crystal; space group; system; functional; remark; result; measured
monoclinic HfZrO4; Pc, monoclinic; -; HSE06; -; calculated smallest direct gap 5.538 eV; -
rhombohedral Ti4Pt; R-3m, rhombohedral; -; r2SCAN; -; "resistivity from phonons at 300 K (in the basal plane) 51.63 μΩ cm; resistivity from phonons at 300 K (along c) 81.02 μΩ cm; electron-phonon coupling constant λ 0.668; electrons' mean free path at 300 K 2.160 nm"; -
tetragonal Mg3Y2Mn; P4/mmm, tetragonal; -; PET-OMat-S (machine-learned potential); doubtful: it relaxed to a cell whose proportions differ from the given one's by over 8%; volume 24.0 Å³/atom; -
monoclinic K3ScBr6; C2/m, monoclinic; -; MACE-MPA-0+D3(BJ) (machine-learned potential); -; formation energy -2.03 eV/atom; -
Ba2SrCl6; P-62m; +4.5% shear strain between [1-100] and [0001]; r2SCAN; -; "lowest optical phonon at the zone centre (negative if imaginary) 54.11 cm⁻¹; mean electronic relative permittivity 3.100; long-wavelength refractive index (mean over directions) 1.761"; -
rhombohedral Cd3Hg2Zn2S7; R3m, rhombohedral; -; r2SCAN; -; hole mass (harmonic mean over directions) 0.354 m_e; -
orthorhombic Y2InGaN4; Amm2, orthorhombic; -; mBEEF; -; formation energy -0.89 eV/atom; -
trigonal MgBeZn2Te4; P3m1, trigonal; -; r2SCAN+D3(BJ)-ATM; -; "lowest optical phonon at the zone centre (negative if imaginary) 33.34 cm⁻¹; mean electronic relative permittivity 6.732; long-wavelength refractive index (mean over directions) 2.595; birefringence (extraordinary less ordinary index) 0.005"; -
rhombohedral Y3ScO6; R-3, rhombohedral; -; HISS; -; calculated smallest direct gap 7.037 eV; -
tetragonal AuIn3As2Te2; P-4m2, tetragonal; external pressure of 2 GPa; r2SCAN+D4+SOC; -; calculated band gap 0.00 eV; -
Pb7S2SeTe4; R3m; -; PET-MAD-S 1.6 (machine-learned potential); -; "elastic constant C44 37.38 GPa; Poisson's ratio (Hill average) 0.281; longitudinal speed of sound in a polycrystal 3.084 km/s; transverse speed of sound in a polycrystal 1.702 km/s; elastic Debye temperature 178.3 K"; -
SbI3Br2Cl6; P-1; at 3 GPa; r2SCAN+D3(BJ); without LO-TO splitting; highest zone-center phonon frequency 376 cm-1; -
rhombohedral MgCdZnWO6; R3, rhombohedral; -; PBEsol; -; formation energy -1.95 eV/atom; -
orthorhombic Ca4NSbTe; Cmcm, orthorhombic; -; PET-OMat-S (machine-learned potential); -; "lowest optical phonon at the zone centre (negative if imaginary) 75.70 cm⁻¹; mean lattice thermal conductivity at 300 K 3.223 W/(m K); mean lattice thermal conductivity at 300 K with a single isotope of each element 3.254 W/(m K)"; -
trigonal Hf2Ti2P; P-3m1, trigonal; -; LAK; doubtful: the average over energy may be far from the value at the Fermi level itself, and can even change the other way; density of states within about 0.2 eV of the Fermi level 0.790 states/eV per atom; -
monoclinic Y4Te3SeS3; C2, monoclinic; -; r2SCAN+SOC; -; volume 28.5 Å³/atom; -
tetragonal Cs4NaLi3Se4; I-42m, tetragonal; -; PBEsol; -; bulk modulus 20 GPa; -
tetragonal ZnSiN2; I-42d, tetragonal; (110)-plane biaxial strain: +1%; PET-OMat-S (machine-learned potential); -; "energy relative to the unstrained cell 2.581 meV/atom; mean in-plane stress, positive in tension 3.902 GPa"; -
tetragonal BeCd4Te5; I-4, tetragonal; -; mBJ; -; mean electron effective mass 0.16 m_e; -
monoclinic SiTeS4; P2/m, monoclinic; -; PET-MAD-S 1.6+D3(BJ) (machine-learned potential); without LO-TO splitting; highest zone-center phonon frequency 430 cm-1; -
cubic Nb6RhNi; Pm-3, cubic; -; r2SCAN; -; "lattice constant a 5.110 Å; density 8.947 g/cm³; mean distance to the nearest neighbour 2.625 Å"; -
tetragonal YZnBC; P4/nmm, tetragonal; -; HSE06; without LO-TO splitting; highest zone-center phonon frequency 1247 cm-1; -
rhombohedral MgSe; R3m, rhombohedral; +1% strain applied along the [1-100] axis; PBEsol; -; "lowest optical phonon at the zone centre (negative if imaginary) 47.23 cm⁻¹; mean electronic relative permittivity 4.760; long-wavelength refractive index (mean over directions) 2.182"; "unstrained MgSe (phase not stated): refractive index 2.42 (at 589 nm); unstrained MgSe (rock-salt, Fm-3m): electronic permittivity 5.95"
monoclinic Pb2MgSnSe4; P2/m, monoclinic; +1.5% strain applied along the [010] axis; CHGNet 0.3.0 (machine-learned potential); without LO-TO splitting; highest zone-center phonon frequency 114 cm-1; -
monoclinic InGaTlSb3; Cc, monoclinic; -; r2SCAN; -; "density 6.199 g/cm³; mean distance to the nearest neighbour 2.729 Å; lattice constant a 7.920 Å; lattice constant b 13.69 Å; lattice constant c 7.921 Å; β of the conventional cell 109.8 °"; -
Na2LaBiTeS3; Pm; -0.5% uniaxial strain along [001]; r2SCAN0; -; calculated smallest direct gap 3.505 eV; -
monoclinic CdZn3Hg2S5Se; Cm, monoclinic; -; PBEsol; -; bulk modulus 66 GPa; -
orthorhombic VPd2; Immm, orthorhombic; -1.6% strain applied along the [001] axis; HSE06; -; "density of states within about 0.2 eV of the Fermi level 0.625 states/eV per atom; mean Fermi velocity 5.403 10⁵ m/s; energy relative to the unstrained cell 1.702 meV/atom; uniaxial stress, positive in tension -2.621 GPa"; -
SrRuO3; I4/mcm; -0.5% biaxial strain in the (110) plane; HSE06; -; net magnetic moment 0.40 μB/atom; unstrained SrRuO3 (orthorhombic): saturation moment per atom 0.28 μB (low temperature)
VMoSSe3; P3m1; on the lattice of TaMoSSe3; rVV10; -; lowest optical phonon at the zone centre (negative if imaginary) 20.41 cm⁻¹; -
tetragonal Mg2SnSe4; I-42m, tetragonal; -; r2SCAN+SOC; -; volume 29.0 Å³/atom; -
InAlSb2; R3m; -0.75% biaxial strain in the (0001) plane; LDA; -; volume 31.0 Å³/atom; -